Calculated properties

## ScI3 adsorbed on Al/Sc-terminated Al3Sc(111)
optB88-vdW//rev-vdW-DF2 results
remark: the same calculation in rev-vdW-DF2 missed its lab check
adsorption energy E_ads (negative = bound): -3.65 eV
formation energy referenced to solid Sc and gas-phase HI and H2: -7.86 eV

## RuCp2 adsorbed on amorphous SiO2 with 4.1 Si-CH3 per nm², not dissociated, surface concentration 0.69E14 cm-2
RPA+rSE@PBEsol//r²SCAN+rVV10 results
remark: not checked against measurements; one small patch, and a learned potential made the glass
adsorption energy (negative if bound): -0.49 eV

## CH3CH2CH2CH3 adsorbed on Si-terminated ZrSi2(021) (axes c < a < b)
optB88-vdW//rev-vdW-DF2 results
remark: the same calculation in rev-vdW-DF2 missed its lab check
adsorption energy E_ads (negative = bound): -0.46 eV
formation energy relative to CH4(g) and H2(g): 1.50 eV

## MoO2Cl2 adsorbed on bare α-MoO3(010), coverage 0.77 per nm², intact
HSE06-D3//r²SCAN+rVV10 results
remark: not checked against measurements
adsorption energy (negative if bound): -0.57 eV